r2SCAN+rVV10 gives K$_2$AsH (space group Cmcm, No. 63) a mean Bader charge on potassium atoms of 0.76 e, a mean Bader charge on arsenic atoms of -1.13 e and a mean Bader charge on hydrogen atoms of -0.40 e. r2SCAN+rVV10 predicts that C$_{14}$H$_{10}$N$_8$S$_2$ (space group P$\bar{1}$, No. 2) has a mean Bader charge on carbon atoms of 0.16 e, a mean Bader charge on hydrogen atoms of 0.08 e, a mean Bader charge on nitrogen atoms of -0.44 e and a mean Bader charge on sulfur atoms of 0.23 e. DFT (r2SCAN) predicts that HfVGa (space group Imma, No. 74) has a mean Bader charge on hafnium atoms of 1.02 e, a mean Bader charge on vanadium atoms of 0.12 e and a mean Bader charge on gallium atoms of -1.14 e. DFT (r2SCAN) predicts that Zr$_4$Rh$_2$N (space group Fd$\bar{3}$m, No. 227) has a mean Bader charge on zirconium atoms of 1.50 e, a mean Bader charge on rhodium atoms of -2.05 e and a mean Bader charge on nitrogen atoms of -1.90 e. DFT (r2SCAN) gives Pr$_3$Ni$_2$Ga$_2$ (space group Pbcm, No. 57) a mean Bader charge on praseodymium atoms of 1.19 e, a mean Bader charge on nickel atoms of -0.87 e and a mean Bader charge on gallium atoms of -0.92 e. r2SCAN+rVV10 predicts that Sr$_3$Ag$_4$Sb$_4$ (space group Immm, No. 71) has a mean Bader charge on strontium atoms of 1.40 e, a mean Bader charge on silver atoms of -0.21 e and a mean Bader charge on antimony atoms of -0.84 e. DFT (r2SCAN) predicts that Ag3ScSb3Se8 (space group R-3m) has a mean Bader charge on silver atoms of 0.41 e, a mean Bader charge on scandium atoms of 1.81 e, a mean Bader charge on antimony atoms of 1.02 e and a mean Bader charge on selenium atoms of -0.76 e. r2SCAN+rVV10 gives NaAg$_2$GeF$_8$ (space group P2/m, No. 10) a mean Bader charge on sodium atoms of 0.91 e, a mean Bader charge on silver atoms of 1.06 e, a mean Bader charge on germanium atoms of 2.79 e and a mean Bader charge on fluorine atoms of -0.73 e. DFT (r2SCAN) predicts that Sr$_2$Pt$_4$ZnSi$_3$ (space group P$\bar{4}$m2, No. 115) has a mean Bader charge on strontium atoms of 1.42 e, a mean Bader charge on platinum atoms of -1.37 e, a mean Bader charge on zinc atoms of 0.43 e and a mean Bader charge on silicon atoms of 0.74 e. DFT (r2SCAN) gives LaPdAgZn (space group R3m) a mean Bader charge on lanthanum atoms of 1.53 e, a mean Bader charge on palladium atoms of -0.99 e, a mean Bader charge on silver atoms of -0.64 e and a mean Bader charge on zinc atoms of 0.10 e. DFT (r2SCAN) predicts that Ca$_3$Pm$_2$UN$_6$ (space group C2/m, No. 12) has a mean Bader charge on calcium atoms of 1.46 e, a mean Bader charge on promethium atoms of 1.88 e, a mean Bader charge on uranium atoms of 2.44 e and a mean Bader charge on nitrogen atoms of -1.76 e. r2SCAN+rVV10 gives Ba4Zn3 (space group I4/mmm) a mean Bader charge on barium atoms of 0.79 e and a mean Bader charge on zinc atoms of -1.05 e. DFT (r2SCAN) gives CaPdAs (space group P6$_3$/mmc, No. 194) a mean Bader charge on calcium atoms of 1.46 e, a mean Bader charge on palladium atoms of -0.65 e and a mean Bader charge on arsenic atoms of -0.82 e. DFT (r2SCAN) gives Cu$_2$ZnSiTeS$_3$ (space group Cm, No. 8) a mean Bader charge on copper atoms of 0.46 e, a mean Bader charge on zinc atoms of 0.87 e, a mean Bader charge on silicon atoms of 2.17 e, a mean Bader charge on tellurium atoms of -0.51 e and a mean Bader charge on sulfur atoms of -1.15 e. DFT (r2SCAN) predicts that HfFeGe$_2$ (space group Pbam, No. 55) has a mean Bader charge on hafnium atoms of 1.49 e, a mean Bader charge on iron atoms of 0.07 e and a mean Bader charge on germanium atoms of -0.78 e. r2SCAN+rVV10 predicts that La$_4$AlSbN (space group Cmcm, No. 63) has a mean Bader charge on lanthanum atoms of 1.34 e, a mean Bader charge on aluminum atoms of -1.72 e, a mean Bader charge on antimony atoms of -1.82 e and a mean Bader charge on nitrogen atoms of -1.80 e. DFT (r2SCAN) gives Ag2MnCr2S6 (space group C2/m) a mean Bader charge on silver atoms of 0.41 e, a mean Bader charge on manganese atoms of 1.37 e, a mean Bader charge on chromium atoms of 1.41 e and a mean Bader charge on sulfur atoms of -0.84 e. DFT (r2SCAN) predicts that ZrRhIrSn (space group F-43m) has a mean Bader charge on zirconium atoms of 1.74 e, a mean Bader charge on rhodium atoms of -0.81 e, a mean Bader charge on iridium atoms of -1.47 e and a mean Bader charge on tin atoms of 0.54 e. DFT (r2SCAN) gives Mg$_4$Ga$_5$Al$_2$ (space group P2/m, No. 10) a mean Bader charge on magnesium atoms of 1.54 e, a mean Bader charge on gallium atoms of -1.01 e and a mean Bader charge on aluminum atoms of -0.55 e. r2SCAN+rVV10 predicts that (O$_2$)Sb(Cl$_2$)F$_6$ (space group P$\bar{1}$, No. 2) has a mean Bader charge on antimony atoms of 3.40 e, a mean Bader charge on chlorine atoms of 0.28 e, a mean Bader charge on oxygen atoms of 0.16 e and a mean Bader charge on fluorine atoms of -0.71 e. DFT (r2SCAN) gives Na$_2$CeBiS$_4$ (space group P2/m, No. 10) a mean Bader charge on sodium atoms of 0.87 e, a mean Bader charge on cerium atoms of 1.87 e, a mean Bader charge on bismuth atoms of 1.38 e and a mean Bader charge on sulfur atoms of -1.25 e. DFT (r2SCAN) gives SrPt$_3$In$_2$ (space group P6/mmm, No. 191) a mean Bader charge on strontium atoms of 1.45 e, a mean Bader charge on platinum atoms of -0.88 e and a mean Bader charge on indium atoms of 0.59 e. r2SCAN+rVV10 predicts that Na$_2$TlAg$_3$Cl$_6$ (space group C2/m, No. 12) has a mean Bader charge on sodium atoms of 0.88 e, a mean Bader charge on thallium atoms of 0.69 e, a mean Bader charge on silver atoms of 0.61 e and a mean Bader charge on chlorine atoms of -0.72 e. r2SCAN+rVV10 gives KHF (space group C2/m, No. 12) a mean Bader charge on potassium atoms of 0.87 e, a mean Bader charge on hydrogen atoms of -0.01 e and a mean Bader charge on fluorine atoms of -0.87 e.